Simulation summary

1. Sc2PtB6 (space group Pbam): r²SCAN electric field gradient Vzz at Pt -4.07 ×10²¹ V/m², (Vxx − Vyy)/Vzz at the Pt site 0.17
2. LaPdY₂ (space group P4/mmm): r²SCAN electric field gradient Vzz at Pd -1.47 ×10²¹ V/m², (Vxx − Vyy)/Vzz at the Pd site 0.00, absolute value of the nuclear quadrupole coupling constant of palladium 23.4 MHz, highest-frequency Pd NQR line 7.03 MHz
3. AuTaZn₂ (space group P4mm): r²SCAN electric field gradient Vzz at Au -6.08 ×10²¹ V/m², (Vxx − Vyy)/Vzz at the Au site 0.00
4. YScZr (space group C2/m): r²SCAN electric field gradient Vzz at Zr 4.11 ×10²¹ V/m², (Vxx − Vyy)/Vzz at the Zr site 0.08, absolute value of the nuclear quadrupole coupling constant of zirconium 17.5 MHz, highest-frequency Zr NQR line 5.24 MHz
5. SrCaIrGa (space group R3m): r2SCAN+rVV10 electric field gradient Vzz at Ir 14.4 ×10²¹ V/m², (Vxx − Vyy)/Vzz at the Ir site 0.00, absolute value of the nuclear quadrupole coupling constant of iridium 283 MHz, highest-frequency Ir NQR line 142 MHz
6. Au₂Ca₃Zn₃ (space group Cmcm): r²SCAN electric field gradient Vzz at Au 11.7 ×10²¹ V/m², (Vxx − Vyy)/Vzz at the Au site 0.72, absolute value of the nuclear quadrupole coupling constant of gold 155 MHz, highest-frequency Au NQR line 83.8 MHz
7. CrRh4Pt (space group Pmmm): r²SCAN electric field gradient Vzz at Pt -3.65 ×10²¹ V/m², (Vxx − Vyy)/Vzz at the Pt site 0.17
8. CoHf₄Pt (space group I422): r²SCAN electric field gradient Vzz at Pt -10.6 ×10²¹ V/m², (Vxx − Vyy)/Vzz at the Pt site 0.04
9. ScHfPt4Ge2 (space group Amm2): r²SCAN electric field gradient Vzz at Hf 11.2 ×10²¹ V/m²
10. C₁₄H₁₂Br₂HgN₂O₄ (space group C2/c): r2SCAN+rVV10 electric field gradient Vzz at Hg -27.1 ×10²¹ V/m², (Vxx − Vyy)/Vzz at the Hg site 0.54
11. CsCdAuSe2 (space group Cmme): r2SCAN+rVV10 electric field gradient Vzz at Au -47.7 ×10²¹ V/m², (Vxx − Vyy)/Vzz at the Au site 0.43, absolute value of the nuclear quadrupole coupling constant of gold 631 MHz, highest-frequency Au NQR line 325 MHz
12. RhPtGa (space group Pnma): r²SCAN electric field gradient Vzz at Pt 6.54 ×10²¹ V/m², (Vxx − Vyy)/Vzz at the Pt site 0.54
13. SrPt2Zn3 (space group P6/mmm): r²SCAN electric field gradient Vzz at Pt 17.7 ×10²¹ V/m², (Vxx − Vyy)/Vzz at the Pt site 0.17
14. In2BiAs (space group I-42d): r2SCAN+rVV10 electric field gradient Vzz at Bi -2.66 ×10²¹ V/m²
15. Mg8PtAu2 (space group C2/m): r²SCAN electric field gradient Vzz at Pt -6.98 ×10²¹ V/m², (Vxx − Vyy)/Vzz at the Pt site 0.29, electric field gradient Vzz at Au 8.97 ×10²¹ V/m², (Vxx − Vyy)/Vzz at the Au site 0.83, absolute value of the nuclear quadrupole coupling constant of gold 119 MHz, highest-frequency Au NQR line 65.8 MHz
16. AuCa₂Y (space group P4mm): r²SCAN electric field gradient Vzz at Au -4.46 ×10²¹ V/m², (Vxx − Vyy)/Vzz at the Au site 0.00, absolute value of the nuclear quadrupole coupling constant of gold 59.0 MHz, highest-frequency Au NQR line 29.5 MHz
17. AuCl₂Se₆ (space group P-1): r2SCAN+rVV10 electric field gradient Vzz at Au 20.5 ×10²¹ V/m², (Vxx − Vyy)/Vzz at the Au site 0.12, absolute value of the nuclear quadrupole coupling constant of gold 272 MHz, highest-frequency Au NQR line 136 MHz
18. AuPbSm (space group P6₃/mmc): r²SCAN electric field gradient Vzz at Au 17.2 ×10²¹ V/m², (Vxx − Vyy)/Vzz at the Au site 0.00, absolute value of the nuclear quadrupole coupling constant of gold 228 MHz, highest-frequency Au NQR line 114 MHz
19. Ba₂InMg (space group Imm2): r²SCAN electric field gradient Vzz at Mg -0.92 ×10²¹ V/m², absolute value of the nuclear quadrupole coupling constant of magnesium 4.42 MHz, highest-frequency Mg NQR line 1.19 MHz, electric field gradient Vzz at In 5.67 ×10²¹ V/m², (Vxx − Vyy)/Vzz at the In site 0.09, absolute value of the nuclear quadrupole coupling constant of indium 106 MHz
20. Au₂SiSrTe₄ (space group I222): r2SCAN+rVV10 electric field gradient Vzz at Au -35.7 ×10²¹ V/m², (Vxx − Vyy)/Vzz at the Au site 0.08
21. Ti6IrGa3 (space group P21/m): r²SCAN electric field gradient Vzz at Ir 7.37 ×10²¹ V/m², (Vxx − Vyy)/Vzz at the Ir site 0.64, absolute value of the nuclear quadrupole coupling constant of iridium 145 MHz, highest-frequency Ir NQR line 77.5 MHz
22. AuCa₂Cu₃Sn₄ (space group P-4m2): r²SCAN electric field gradient Vzz at Au -3.13 ×10²¹ V/m², (Vxx − Vyy)/Vzz at the Au site 0.00
23. Au₂Mg₆Rh (space group P-3m1): r²SCAN electric field gradient Vzz at Au -2.38 ×10²¹ V/m², (Vxx − Vyy)/Vzz at the Au site 0.00, absolute value of the nuclear quadrupole coupling constant of gold 31.4 MHz, highest-frequency Au NQR line 15.7 MHz
24. AuCaPd (space group Imma): r²SCAN electric field gradient Vzz at Au -30.0 ×10²¹ V/m², (Vxx − Vyy)/Vzz at the Au site 0.00, absolute value of the nuclear quadrupole coupling constant of gold 396 MHz, highest-frequency Au NQR line 198 MHz